Computed values

## Ti3Sn in Pm-3m, (111) surface, 7.2 Å film
revPBE results
DOS near EF (about ±0.2 eV): 1.649 states/eV per atom

## PtPdGeSi (010) surface in Pmc21, No. 26, 12.3 Å thin film
PBE results
DOS near EF (about ±0.2 eV): 0.460 states/eV per atom

## CrB-type NbB (001) surface, 9.5 Å thin film
PBE results
DOS near EF (about ±0.2 eV): 0.309 states/eV per atom

## NbSnS4 in P2/m, sheet, 2 layers
PBE+D3(BJ) results
DOS near EF (about ±0.2 eV): 0.434 states/eV per atom

## VCrAs2 in Pmc21, No. 26
r²SCAN results
DOS near EF (about ±0.2 eV): 0.753 states/eV per atom

## RuNi (110) surface in P4/mmm, No. 123, 5.4 Å thin film
r²SCAN results
DOS near EF (about ±0.2 eV): 1.506 states/eV per atom

## VTeSe in P3m1
LDA results
DOS near EF (about ±0.2 eV): 0.932 states/eV per atom
average Fermi velocity: 2.644 10⁵ m/s
maximum local spin moment: 0.001 μB
spin polarization ratio near the Fermi energy: -0.40 %

## AuCuSn2 (11-20) surface in P-3m1, No. 164, 4.3 Å thin film
PBE results
DOS near EF (about ±0.2 eV): 0.502 states/eV per atom

## L12 Fe3Pt (111) surface, 6.4 Å thin film
LDA (VWN) results
DOS near EF (about ±0.2 eV): 1.371 states/eV per atom
maximum local spin moment: 2.731 μB

## WMoSi4 in Cmmm, No. 65
r2SCAN+rVV10 results
remark: doubtful
DOS near EF (about ±0.2 eV): 0.070 states/eV per atom

## TaSiC2 (11-20) surface in R3m, No. 160, 4.8 Å thin film
PBE results
DOS near EF (about ±0.2 eV): 0.283 states/eV per atom

## alpha-Sr2CrO4 in I4/mmm, (001) surface, 6.3 Å film
PBEsol results
DOS near EF (about ±0.2 eV): 0.421 states/eV per atom
spin polarization ratio near the Fermi energy: 91.96 %
maximum local spin moment: 1.470 μB

## PtAuSn8 (100) surface in C222, No. 21, 6.4 Å thin film
PBEsol results
remark: doubtful: the cells may differ in a second way, such as a distortion that only some of them made, so their differences needn't come from the stated change
DOS near EF (about ±0.2 eV): 0.346 states/eV per atom

## VMoNi4 in C2/m, No. 12
PBE results
DOS near EF (about ±0.2 eV): 0.781 states/eV per atom

## HfTiSbP in P63mc, No. 186
PBE results
DOS near EF (about ±0.2 eV): 0.284 states/eV per atom
G_VRH: 69.96 GPa
E_Hill: 174.9 GPa
elastic tensor component C11: 178.7 GPa
elastic tensor component C12: 73.37 GPa
elastic tensor component C13: 88.57 GPa

## CoPdSi2 (100) surface in P21, No. 4, 13.9 Å thin film
PBEsol results
DOS near EF (about ±0.2 eV): 0.493 states/eV per atom

## ZrTiSi2 (010) surface in P21/m, No. 11, 7.4 Å thin film
LDA results
DOS near EF (about ±0.2 eV): 0.579 states/eV per atom

## 3R-TaS2, two-dimensional structure, 3-layer stack
PBE+D3(BJ) results
DOS near EF (about ±0.2 eV): 0.731 states/eV per atom

## CoCuSn2 in P-3m1, (11-20) surface, 6.0 Å film
PBEsol results
DOS near EF (about ±0.2 eV): 0.755 states/eV per atom

## alpha-Ta2C in P-3m1, No. 164
rev-vdW-DF2 results
DOS near EF (about ±0.2 eV): 0.229 states/eV per atom
average Fermi velocity: 4.634 10⁵ m/s

## VTaO4 in Cmmm, (010) surface, 13.3 Å film
PBEsol results
DOS near EF (about ±0.2 eV): 0.529 states/eV per atom
spin polarization ratio near the Fermi energy: 93.41 %
maximum local spin moment: 1.345 μB

## Mn2NiO3 in P-3m1, No. 164
PBEsol results
DOS near EF (about ±0.2 eV): 1.037 states/eV per atom
spin polarization ratio near the Fermi energy: -30.89 %
maximum local spin moment: 3.766 μB

## MnP-type NiSi in Pnma, (001) surface, 5.5 Å film
PBE results
DOS near EF (about ±0.2 eV): 0.586 states/eV per atom

## Au (110) surface in Fm-3m, No. 225, 22.9 Å thin film
r²SCAN results
DOS near EF (about ±0.2 eV): 0.280 states/eV per atom